* AsNi2Pd2Sb (#99): r2SCAN heat of formation -0.27 eV/atom
* Al3NiPt2 (#115), at 8 GPa: HSE06 calculated band gap 0.00 eV